Computed values

[hybrid DFT (HSE06)] CsGdCdSe3 [#63]: theoretical electronic band gap = 3.1 eV [experiment: band gap = 2.54 eV (single crystal, (001) face)]
[hybrid DFT (HSE06)] K3NpCl6 [#148]: theoretical electronic band gap = 3.8 eV
[DFT (r2SCAN)] Sr4Mg3F14 [#189]: theoretical electronic band gap = 7.9 eV
[hybrid DFT (HSE06)] Rb3HClF [#11]: theoretical electronic band gap = 4.5 eV
[hybrid DFT (HSE06)] CaLa2RhO6 [#14]: theoretical electronic band gap = 1.7 eV
[hybrid DFT (HSE06)] CuCrO2 [#166]: theoretical electronic band gap = 3.3 eV [experiment: band gap = 3.2 eV]
[hybrid DFT (HSE06)] NaCl-type SmBi (remark: 4f levels left out): theoretical electronic band gap = 0.0 eV
[hybrid DFT (HSE06)] K2PbZn2Se4 [#12]: theoretical electronic band gap = 2.0 eV
[DFT (r2SCAN)] Zr2InB2 [Cmmm]: theoretical electronic band gap = 0.0 eV
[hybrid DFT (HSE06)] RbBaSiO3(OH) [#4]: theoretical electronic band gap = 5.6 eV
[hybrid DFT (HSE06)] KBiO2 [#15]: theoretical electronic band gap = 2.7 eV
[hybrid DFT (HSE06)] SrNiN [Pnma]: theoretical electronic band gap = 1.1 eV
[hybrid DFT (HSE06)] Rb2HgBe2Br6 [#2]: theoretical electronic band gap = 5.0 eV
[hybrid DFT (HSE06)] wurtz-kesterite Li2ZnSnSe4: theoretical electronic band gap = 2.6 eV [experiment: band gap = 1.87 eV (monoclinic)]
[DFT (r2SCAN)] Sc5Ni4Zn [#123]: theoretical electronic band gap = 0.0 eV
[hybrid DFT (HSE06)] Ag3TeS [#2]: theoretical electronic band gap = 0.0 eV
[hybrid DFT (HSE06)] Na4Pd(PO4)2 [#12]: theoretical electronic band gap = 4.2 eV
[r2SCAN+rVV10] C24H30Dy2O18P6 [#2] (remark: 4f levels left out): theoretical electronic band gap = 4.2 eV
[hybrid DFT (HSE06)] Au2Cl13 [P-1]: theoretical electronic band gap = 0.1 eV
[hybrid DFT (HSE06)] K2SrUTe4 [#10]: theoretical electronic band gap = 1.5 eV
[hybrid DFT (HSE06)] Ca2VH6 [#225]: theoretical electronic band gap = 3.0 eV
[hybrid DFT (HSE06)] Rb2PaNpTe4 [#10]: theoretical electronic band gap = 0.0 eV
[hybrid DFT (HSE06)] Ba5Re3O15Br [#185]: theoretical electronic band gap = 4.0 eV
[hybrid DFT (HSE06)] BaCdAs2O7 [P-1]: theoretical electronic band gap = 4.6 eV